Q: What does LDA give for a neutral Al-on-Rh antisite in BaRhAl6 in P4/mmm (32-atom cell)?
A: The density of states within about 0.4 eV of the Fermi energy is 0.331 states/eV per atom.

Q: What does HISS give for the (11$\bar{2}$0) face of CaVGe$_{3}$ in P6$_{3}$/mmc, hexagonal (12.3 Å slab)?
A: The E$_{vac}$ − E$_{F}$ is 4.62 eV.

Q: What does HSE06 give for the (100) face of TaNb$_{5}$W$_{2}$ in I4/mmm, tetragonal (9.1 Å slab)?
A: The density of states within about 0.2 eV of the Fermi energy is 0.691 states/eV per atom.

Q: What does r²SCAN give for Mo substituting for Zr in ZrPd5As in P4/mmm (1 in 4)?
A: The ΔE$_{sub}$ is 3.62 eV.

Task: estimate the r²SCAN result for In at the Mg position in Mg$_{2}$HfPd$_{9}$ in P4/mmm, tetragonal (1 out of 4).
Answer: density of states within about 0.4 eV of the Fermi energy 0.701 states/eV per atom

Task: estimate the SevenNet-l3i5 (machine-learned potential) result for As at the S position (site 1 of 4) in In$_{3}$GaSe$_{2}$S$_{2}$ in Pm, monoclinic (1 out of 8) (remark: doubtful: it includes the strain energy of another functional's geometry).
Answer: ΔE$_{sub}$ 1.41 eV

Task: estimate the PBEsol result for Cu at the Co position (site 1 of 2) in Mn$_{4}$RuCo$_{3}$ in Pmmm, orthorhombic (1 out of 12).
Answer: density of states within about 0.4 eV of the Fermi energy 0.962 states/eV per atom, spin polarization near the Fermi level 59.02 %, total spin magnetic moment of the cell 58.7 μB and maximum site-projected spin moment 2.758 μB

Q: What does MACE-MPA-0 (machine-learned potential) give for a neutral B interstitial in BaRh$_{2}$B$_{2}$ in I4/mmm, tetragonal (25-atom cell, μ$_{i}$ = μ$_{i}$(pure element))?
A: The formation enthalpy is 0.62 eV.

Q: What does r²SCAN give for a neutral Ge vacancy in Sc$_{4}$GeC$_{2}$Bi in P$\bar{6}$m2, hexagonal (32-site supercell)?
A: The average displacement of first-nearest-neighbor atoms away from the defect site is 0.041 angstrom and the displacement d$_{max}$ of the most displaced host atom is 0.252 angstrom.

Task: estimate the r²SCAN result for SiSn in I$\bar{4}$m2, tetragonal.
Answer: density of states within about 0.4 eV of the Fermi energy 0.075 states/eV per atom

Task: estimate the r²SCAN+D3(BJ) result for the (11$\bar{2}$0) face of InGa$_{2}$BAs$_{4}$ in R3m, rhombohedral (5.9 Å slab) (remark: doubtful: it includes the strain energy of another functional's geometry).
Answer: E$_{surf}$ 0.62 J/m2

Task: estimate the r²SCAN result for Sn$_{6}$SiGe$_{7}$ in R3m, rhombohedral.
Answer: E$_{form}$ 0.09 eV/atom

Task: estimate the r²SCAN result for MgGaAlSe$_{2}$STe in P1, triclinic.
Answer: m$_{e}$* 0.26 m0

Q: What does r²SCAN give for the (111) face of Sc$_{2}$Ni$_{6}$B in Fm$\bar{3}$m, cubic (13.0 Å slab)?
A: The density of states within about 0.2 eV of the Fermi energy is 0.426 states/eV per atom.

Task: estimate the r²SCAN result for the (11$\bar{2}$0) face of SrMgAu$_{2}$Ge$_{2}$ in P$\bar{3}$m1, trigonal (11.1 Å slab) (remark: doubtful).
Answer: density of states within about 0.2 eV of the Fermi energy 0.428 states/eV per atom

Q: What does LDA give for Sr2CaI6 in C2/m?
A: The hole eff. mass (directional harmonic avg.) is 0.891 m0.

Q: What does r²SCAN+D3(BJ)-ATM give for a neutral In vacancy (site 1 of 2) in In$_{3}$AlAs$_{4}$ in I$\bar{4}$2m, tetragonal (40-site supercell)?
A: The computed maximum bandgap in the neighbourhood of the Fermi energy is 0.764 eV and the computed occupied-unoccupied gap is 0.000 eV.

Task: estimate the LDA result for TaPt$_{8}$ in I4/mmm, tetragonal.
Answer: density of states within about 0.2 eV of the Fermi energy 0.876 states/eV per atom

Q: What does r²SCAN+rVV10 give for a neutral Zn vacancy (site 1 of 2) in MgCdZn2O4 in I-4 (32-atom cell)?
A: The total spin magnetic moment of the cell is 2 μB and the maximum site-projected spin moment is 0.446 μB.

Q: What does MACE-MPA-0 (machine-learned potential) give for Ni at the Pt position (11-fold site) in LaPt$_{6}$Ge$_{3}$Si in P$\bar{6}$m2, hexagonal (1 out of 18)?
A: The ΔE$_{sub}$ is 0.32 eV.

Task: estimate the MACE-MPA-0 (machine-learned potential) result for Hf$_{2}$Nb$_{2}$TaTi$_{3}$C$_{8}$ in P1, triclinic.
Answer: modulus of rigidity (Hill average) 200.6 GPa, Hill-averaged Young's modulus 488.1 GPa, ω$_{max}$(Γ) of the simulation cell 720.4 cm^-1, formation energy referenced to the C2/m phases of HfNbTi$_{2}$C$_{4}$ and HfNbTa$_{2}$C$_{4}$ -12.64 meV/atom, polycrystalline Poisson's ratio ν (Hill average) 0.216 and longitudinal sound velocity v$_{l}$ (polycrystalline) 7.884 km/s

Q: What does r²SCAN give for Br substituting for I (site 1 of 4) in Rb2FeI4 in P21 (1 in 16)?
A: The total spin magnetic moment of the cell is 16 μB and the maximum site-projected spin moment is 3.512 μB.

Q: What does r²SCAN give for a neutral Y vacancy (site 1 of 3) in Y$_{5}$Pd$_{4}$Ga in P4/mmm, tetragonal (40-site supercell)?
A: The density of states within about 0.4 eV of the Fermi energy is 0.555 states/eV per atom.

Q: What does PBEsol give for Y3RuO6 in R-3?
A: The maximum site-projected spin moment is 1.154 μB.

Task: estimate the r²SCAN result for a (001) film of LiYbO2 (about 7 Å thick, with Y for the outermost Yb) (remark: 4f levels left out).
Answer: EA 1.08 eV

Task: estimate the PBEsol+DMFT result for Ni at the Mg position in CaTi2O4-type magnesium aluminum oxide (1 out of 6).
Answer: maximum long-time d-shell magnetic moment in the paramagnetic phase 1.879 μB and highest instantaneous on-site magnetic moment of the d electrons 1.910 μB

Q: What does AM05 give for CaAs$_{2}$ in P2$_{1}$/m, monoclinic?
A: The computed band gap E$_{g}$ is 0.00 eV.

Task: estimate the PBEsol result for CoAg$_{7}$ in Fmmm, orthorhombic.
Answer: density of states within about 0.4 eV of the Fermi energy 0.617 states/eV per atom, spin polarization near the Fermi level -52.64 % and maximum site-projected spin moment 1.754 μB

Q: What does AM05 give for Mn$_{2}$AgAuCu$_{2}$Al$_{2}$ in P$\bar{4}$m2, tetragonal?
A: The magnetization M is 0.90 μ_B/atom.

Task: estimate the SevenNet-0 (machine-learned potential) result for Pb$_{4}$SnS$_{3}$Se$_{2}$ in Cm, monoclinic (remark: without LO-TO splitting).
Answer: ω$_{max}$(Γ) 192 cm^-1

Task: estimate the LAK result for HfZr$_{2}$S$_{2}$Te$_{4}$ in Cm, monoclinic.
Answer: density of states within about 0.4 eV of the Fermi energy 0.196 states/eV per atom

Task: estimate the PBEsol result for Ni$_{2}$Cu$_{13}$ in P$\bar{1}$, triclinic.
Answer: density of states within about 0.4 eV of the Fermi energy 0.428 states/eV per atom, modulus of rigidity (Hill average) 65.59 GPa, Hill-averaged Young's modulus 175.2 GPa, polycrystalline Poisson's ratio ν (Hill average) 0.335, longitudinal sound velocity v$_{l}$ (polycrystalline) 5.316 km/s and aggregate shear-wave velocity V$_{S}$ 2.646 km/s